Simulation summary

zinc-blende SiGe (space group F-43m), +3.38% shear strain between [110] and [001] by Tersoff (force field) => softest optical mode frequency at q = 0 (negative if unstable) 436.9 cm⁻¹
Y4AgHg2In (space group R-3m) by optB88-vdW => D(E) averaged from about 0.2 eV below to about 0.2 eV above EF 1.072 states/eV per atom
InGa3N2Sb2 (space group R3m) by PET-MAD-S 1.6 (machine-learned potential) => softest optical mode frequency at q = 0 (negative if unstable) 32.18 cm⁻¹
Cd5ZnS6 (space group P3m1), +0.5% (0001) biaxial strain by CHGNet 0.3.0 (machine-learned potential) => volume 25.3 Å³ per atom
TiSiO4 (space group Cmmm), with the lattice vectors of GeSiO4 by GW (G₀W₀@PBE) => calculated VBM–CBM gap 2.89 eV
Rb2AgInF6 (space group Fm-3m) by r2SCAN => a-axis lattice constant 8.919 Å, crystallographic density Dx 4.752 g/cc, average nearest-neighbor distance 2.324 Å; vs experiment: a = 8.897 Å (cubic elpasolite)
Cu2ZnGeTe4 (space group I-42m), +2% biaxial strain in the (100) plane by r2SCAN => volume 27.7 Å³ per atom
Ba3Ti2SnO9 (space group Cmmm), +1% (001) biaxial strain by PBE => volume 13.8 Å³ per atom
FeMn (space group Pm-3m) by CHGNet 0.3.0 (machine-learned potential) => softest optical mode frequency at q = 0 (negative if unstable) 91.09 cm⁻¹
wurtzite BeSe (space group P63mc), -3% biaxial strain in the (0001) plane by GW (G₀W₀@PBE) => calculated direct band gap 5.260 eV; vs experiment: unstrained BeSe (zincblende, F-43m): smallest direct gap = 5.5 eV (direct gap at zone centre)
TiTaRuCo (space group P4mm) by PET-OMat-S (machine-learned potential) => volume 14.7 Å³ per atom
BC2N (space group P2221), -2.4% biaxial strain in the (010) plane by GW (G₀W₀@PBEsol) => calculated VBM–CBM gap 3.53 eV; vs experiment: unstrained BC2N (phase not stated): band gap = 2.0 eV
W3CoB3 (space group Cmcm) by PBE => maximum local spin moment 0.000 μ_B
Mn2FeCo (space group P4/mmm) by MEAM (force field) => G_VRH 54.59 GPa, Young's modulus (Voigt–Reuss–Hill average) 147.6 GPa, C11 189.9 GPa, C12 156.9 GPa, C13 146.6 GPa, C33 212.1 GPa
BaSrZr2O6 (space group Amm2) by PBEsol => calculated direct band gap 3.489 eV
MgBi2TiO6 (space group R-3), +1.5% biaxial strain in the (0001) plane, other dimensions held by PBE => calculated VBM–CBM gap 2.49 eV
AuInZr2O6 (space group Pmm2) by PBEsol => a-axis lattice constant 3.886 Å, unit-cell edge length b 8.863 Å, unit-cell parameter c 3.894 Å, crystallographic density Dx 7.308 g/cc, average nearest-neighbor distance 2.043 Å
BiAsSeTe2 (space group R3m) by PET-OMat-S+D3(BJ) (machine-learned potential) => K0 38 GPa
Ag2GaAlO4 (space group C2/m) by PBEsol => ΔHf -1.56 eV per atom
TaSi4C5 (space group R3m) by PET-OMAD-S (machine-learned potential) => K0 209 GPa
SnGe4Si (space group P3m1) by MACE-MPA-0 (machine-learned potential) => K0 67 GPa
MgSn5O6 (space group P4mm), +1.5% (001) biaxial strain by PBE+D3(BJ) => volume 17.6 Å³ per atom
In6GaSbAs6 (space group R3m), at 0.5 GPa by r2SCAN => volume 28.3 Å³ per atom
rhombohedral MoS2, +0.75% (0001) biaxial strain by LDA => calculated VBM–CBM gap 0.67 eV